DFT results

We ran HSE06@PBE on Bi substituting for Zn (BiZn) (next to 3 S and 1 Se) in Zn2SSe (space group R3m, No. 160) (1 in 14) and found that its calculated widest gap near the Fermi level is 1.642 eV, its calculated gap between filled and empty levels is 0.851 eV, its net spin moment of the cell is 1 μB and its largest spin moment on one atom is 0.234 μB. In experiments on undoped Si3N4 (c (cubic), Fd-3m), the band gap is 4.8 eV. When neutral interstitial O (O_i) in willemite-II silicon nitride (28-atom cell) is calculated with GFN1-xTB (tight binding), the calculated widest gap near the Fermi level is 3.878 eV and the calculated gap between filled and empty levels is 3.878 eV.